{"formula": "Si(100)-(2×1), with one H on each dimer atom, then modified (H replaced by Cl: 0.8 per nm²)", "case": "recoil ejection of Cl from the surface, kick along the outward normal to the Cl atom, which has 1 Cl-Si bond to the surface and is outermost, 1.18 nm² cell at 0 K, one trajectory after a recoil of 5.013 eV", "xc": "r²SCAN molecular dynamics", "force pulling the Cl back (at 10.17 fs) [eV/Å]": 2.48, "force pulling the Cl back (at 22.44 fs) [eV/Å]": 2.24, "force pulling the Cl back (at 35.64 fs) [eV/Å]": 1.80, "force pulling the Cl back (at 53.24 fs) [eV/Å]": 1.12, "force pulling the Cl back (at 77.44 fs) [eV/Å]": 0.46}